| Compound | Symmetry | System | Method | Remark | Result |
|---|---|---|---|---|---|
| Bi2GeTe4 | - | sheet, under an in-plane biaxial strain of +1.6% | GGA-PBEsol | without LO-TO splitting | ω_max(Γ) 171 cm^-1 |
| Cs2AuCl4 | I4/mmm | - | GGA-PBEsol | - | computed E_gap 0.00 eV |
| NaCo3C | Amm2 | - | GGA-PBE | - | net magnetic moment μ 0.00 Bohr magnetons per atom |
| Al2O6RuSc | R3 | - | GGA-PBE | - | density of states within about 0.2 eV of the Fermi energy 0.566 states/eV per atom; spin polarization near the Fermi level -99.83 %; maximum spin magnetic moment on a single atom 0.799 Bohr magnetons |